Simulation summary

At the r2SCAN+rVV10 level, the etch step *Ga + *AsH + HF(g) + NH3(g) → *Ga-F + *AsH-H + NH3(g) (HF splitting its H-F bond over Ga and AsH, with NH3 as the proton's relay) on GaAs(110), with one OH on each top Ga and one H on each top As (1.35 nm² cell) (remark: not checked against measurements; a better way to the gas may need less; other bonds change too; the surface is metastable, as it has a lower form) shows an overall barrier including desorption (largest rise from any state to a later one) of 2.38 eV.
At the RPBE//r2SCAN+rVV10 level, the ligand transfer F* + Ti(NMe2)4 → NMe2* + TiF(NMe2)3, which hands NMe2 to a top Hf atom (originally bonded to 6 F) on HfF₄(100) facet (surface area of 1.52 nm² per cell) (remark: r2SCAN+rVV10 missed its lab check on barriers; a higher saddle may lie on the way; a lower path may exist; a more strongly bound state lies off this path) shows an overall barrier including desorption (largest rise from any state to a later one) of 0.56 eV.
At the BEEF-vdW on rescaled rev-vdW-DF2 geometries level, inward migration of nitrogen at the Al/Ni-terminated (110) surface of NiAl (θ_N = 5.7 nm⁻² (4 atoms/cell), least-bound adatom, IS: lowest on-surface minimum, FS: lowest subsurface minimum at depth ≤ 2.15 Å, rest of the adlayer still adsorbed) (remark: not checked against measurements) shows an overall activation energy (no ZPE) of 1.56 eV.
According to rev-vdW-DF2//r2SCAN+rVV10, the etch step *Ta + *OH + HI(g) → *Ta-I + H2O(g) (HI turning OH into H2O) on amorphous Ta₂O₅ with a surface OH density of 4.7 nm⁻² (site Ta initially bonded to O at 1.86, 1.90, 1.93, 1.97, 2.16 and 2.17 Å, 1.27 nm² cell) (remark: not checked against measurements; a better way to the gas may need less; a higher saddle may lie on the way; one patch of a glass that a learned potential made; the saddle covers only a later part of the step; the surface is metastable, as it has a lower form) has an overall energy barrier (largest increase from any state to a subsequent one, including desorption) of 0.51 eV.
At the rev-vdW-DF2 level, inward diffusion of O at the Al-terminated γ-TiAl(110) surface (indices of the four-atom cell, the most weakly bound atom of an adsorbed layer of 10.2 O atoms/nm² (7 per cell), with the others left on the surface, from its most stable site up to 2.15 Å deep to that 2.15 to 5 Å deep) (remark: not checked against measurements; metastable, as a structure with another adatom moved lies lower) shows an overall activation energy (no ZPE) of 1.25 eV, a ZPE-corrected barrier minus uncorrected barrier of -0.02 eV and an attempt frequency at 300 °C of 6.4e+12 s⁻¹.
According to BEEF-vdW on rescaled rev-vdW-DF2 geometries, B outdiffusion at Rh(211) (stepped surface) (1.4 B/nm², most stable site at 2.15–4.3 Å depth → most stable site at depth ≤ 2.15 Å) (remark: not checked against measurements) has an overall activation energy (no ZPE) of 1.77 eV.
At the ωB97M-V//r2SCAN+rVV10 level, the ligand transfer F* + BCl3 → Cl* + BFCl2, which hands Cl to a top Al atom (originally bonded to 6 F) on six-coordinate site of α-AlF₃(011̄2) (surface area of 1.92 nm² per cell) (remark: r2SCAN+rVV10 missed its lab check on barriers; a lower path may exist; a more strongly bound state lies off this path) shows an overall barrier including desorption (largest rise from any state to a later one) of 0.82 eV.
At the rev-vdW-DF2//r2SCAN+rVV10 level, the ligand transfer Cl* + Si(CH3)3(NMe2) → NMe2* + SiCl(CH3)3, which hands NMe2 to a top Cu atom (originally bonded to 3 Cl) on CuCl(110) facet (surface area of 1.60 nm² per cell) (remark: r2SCAN+rVV10 missed its lab check on barriers; other bonds change too; the product has a lower form; the whole slab distorted, so it may not be the real surface) shows an overall barrier including desorption (largest rise from any state to a later one) of 1.92 eV.
At the ωB97M-V//r2SCAN+rVV10 level, the reaction O-H* + SiH3(NiPr2) → O-SiH3* + HNiPr2 (first ligand exchange) on bixbyite In₂O₃(111) with a bridging hydroxyl coverage of 3.4 OH/nm² (A = 1.78 nm² per surface cell) (remark: r2SCAN+rVV10 missed its lab check on barriers; a barrierless path may exist; a lower path may exist; the path ends above the lowest product, and the step's own rise may be far lower; the saddle may be that of another motion) shows an overall energy barrier including desorption (largest rise from any state to a later one) of 1.31 eV.
At the ωB97M-V//r2SCAN+rVV10 level, the ligand transfer F* + Ga(CH3)3 → CH3* + GaF(CH3)2, which hands CH3 to a top Al atom (originally bonded to 4 F and 2 O) on amorphous AlOF (surface area of 1.39 nm² per cell) (remark: r2SCAN+rVV10 missed its lab check on barriers; a higher saddle may lie on the way; a lower path may exist; a more strongly bound state lies off this path; one site of one small amorphous model; the barrier may be largely the molecule's release from another site; the ligand ends on another atom; the starting site has a lower form) shows an overall barrier including desorption (largest rise from any state to a later one) of 1.81 eV.
At the BEEF-vdW on rescaled rev-vdW-DF2 geometries level, inward diffusion of O on Mo/Si-terminated MoSi₂ (110) (tetragonal) (θ_O = 5.6 nm⁻² (3 atoms/cell), least-bound adatom, IS: lowest on-surface minimum, FS: lowest subsurface minimum at depth ≤ 2.15 Å, rest of the adlayer still adsorbed) (remark: not checked against measurements; the saddle leads to a state with another adatom moved) shows an overall activation energy (no ZPE) of 1.95 eV.
According to rev-vdW-DF2//r2SCAN+rVV10, the etch step (*Ge)3GeH + Br(g) → (*Ge)3Ge• + HBr(g) (Br• taking H) on Ge(111) with a single hydrogen atom chemisorbed on each first-layer germanium atom (simulation cell of 1.25 nm²) (remark: r2SCAN+rVV10 missed its lab check on barriers; no saddle was found; semilocal DFT tends to lower or remove radicals' barriers) has an overall energy barrier (largest increase from any state to a subsequent one, including desorption) of 0.28 eV.
According to r2SCAN+rVV10, the ligand transfer F* + AlCl(CH3)2 → CH3* + AlFCl(CH3), which hands CH3 to a top Zn atom (originally bonded to 5 F) on ZnF2(110) (1.65 nm² cell) (remark: this method missed its lab check on barriers; a higher saddle may lie on the way; a more strongly bound state lies off this path) has an overall barrier including desorption (largest rise from any state to a later one) of 2.56 eV.
According to RPBE//r2SCAN+rVV10, the etch step (*Si)GeH(OH)2 + H(g) → *Si• + GeH2(OH)2(g) (H• breaking the last Ge-Si back bond, from the Ge side) on Si(111), with one H on each top Si atom (1.15 nm² cell) (remark: r2SCAN+rVV10 missed its lab check on barriers; for an etchant aimed at that atom, though a free one may go elsewhere; no saddle was found; semilocal DFT tends to lower or remove radicals' barriers) has an overall energy barrier (largest increase from any state to a subsequent one, including desorption) of 0.00 eV.
At the rev-vdW-DF2 level, outward migration of hydrogen at Pd(111) (H coverage 15.1 atoms/nm² (9 per cell), most weakly bound atom moving from its most stable subsurface site (depth ≤ 2.15 Å) to its most stable surface site, the rest staying adsorbed) (remark: not checked against measurements) shows an overall activation energy (no ZPE) of 0.11 eV, a ZPE-corrected barrier minus uncorrected barrier of 0.1 eV and an attempt frequency at 300 °C of 3.9e+12 s⁻¹.
According to rev-vdW-DF2, inward migration of phosphorus at the Si/Ti-terminated (0001) surface of Ti₅Si₃ (2.1 P/nm², most stable site at depth ≤ 2.15 Å → most stable site at 2.15–4.3 Å depth) (remark: not checked against measurements) has an overall activation energy (no ZPE) of 3.42 eV, a ZPE-corrected barrier minus uncorrected barrier of -0.03 eV and an attempt frequency at 300 °C of 7.9e+12 s⁻¹.
At the BEEF-vdW on rescaled rev-vdW-DF2 geometries level, inward oxygen diffusion at PtSi(011) (Si-terminated) (b < a < c setting, O coverage 1.3 nm⁻², lowest-energy site ≤ 2.37 Å deep → lowest-energy site 2.37–4.73 Å deep) (remark: not checked against measurements; metastable, as a structure with a displaced host atom lies lower) shows an overall activation energy (no ZPE) of 1.34 eV.
According to RPBE//r2SCAN+rVV10, the ligand transfer F* + Hhfac → hfac* + HF, which hands hfac to a top Al atom (originally bonded to 2 O and 2 F) on fluorinated α-Al₂O₃(0001) with 10.2×10¹⁴ F/cm² (surface area of 1.37 nm² per cell) (remark: r2SCAN+rVV10 missed its lab check on barriers; a more strongly bound state lies off this path; the starting site has a lower form) has an overall barrier including desorption (largest rise from any state to a later one) of 1.12 eV.
At the BEEF-vdW on rescaled rev-vdW-DF2 geometries level, inward migration of oxygen at the Ni/Si-terminated (010) surface of NiSi (b<a<c, 1.7 O/nm², from the preferred site on the surface down to the preferred site no deeper than 2.15 Å) (remark: not checked against measurements; a whole plane shifted sideways, so it may depend on the slab's size; a lower route may have been missed) shows an overall activation energy (no ZPE) of 3.50 eV.
According to r2SCAN+rVV10 on rescaled rev-vdW-DF2 geometries, H in-diffusion at the ferromagnetic Ni(111) surface (θ_H = 14.7 nm⁻² (7 atoms/cell), least-bound adatom, IS: lowest on-surface minimum, FS: lowest subsurface minimum at depth ≤ 2.15 Å, rest of the adlayer still adsorbed) (remark: not checked against measurements; the saddle leads to a state with another adatom moved) has an overall activation energy (no ZPE) of 0.78 eV.
According to rev-vdW-DF2//r2SCAN+rVV10, the etch step *Ga + *OH + HF(g) → *Ga-F + H2O(g) (HF turning OH into H2O; once the site has reacted with 1 HF) on bare β-Ga2O3(010) (1.37 nm² cell) (remark: not checked against measurements; a higher saddle may lie on the way; includes a rearrangement after desorption; the surface is metastable, as it has a lower form) has an overall energy barrier (largest increase from any state to a subsequent one, including desorption) of 1.56 eV.
According to r2SCAN+rVV10, the etch step *RuF4 + *F → RuF5(g) (the Ru is an adatom, and takes F from the terrace) on RuAl(110) with 9.0 F per nm² on its terrace (1.00 nm² cell) (remark: not checked against measurements; includes a rearrangement of the surface; its electronic state is in doubt; other bonds change too; r2SCAN+rVV10's magnetism here may be an artefact; the open-shell product is less sure) has an overall barrier including desorption (largest rise from any state to a later one) of 6.81 eV.
At the BEEF-vdW on rescaled rev-vdW-DF2 geometries level, outward diffusion of H at the N-terminated ε-TaN(10-11) surface (the most weakly bound atom of an adsorbed layer of 9.5 H atoms/nm² (8 per cell), with the others left on the surface, from its most stable site 2.15 to 4.3 Å deep to that up to 2.15 Å deep) (remark: not checked against measurements) shows an overall activation energy (no ZPE) of 2.14 eV.
According to HSE06-D3(BJ)//r2SCAN+rVV10 with a CCSD(T) cluster correction, the etch step (*O)2SiF2 + HF(g) + H2O(g) → (*O)SiF3 + *OH + H2O(g) (HF breaking the Si-O back bond, with H2O as the proton's relay) on α-quartz SiO₂(0001) slab terminated with 9.7 fluorine atoms per nm² (simulation cell of 1.44 nm²) (remark: r2SCAN+rVV10 missed its lab check on barriers; a barrierless path may exist; a better way to the gas may need less; a state may be no true minimum; the saddle may be that of another motion) has an overall energy barrier (largest increase from any state to a subsequent one, including desorption) of 0.94 eV.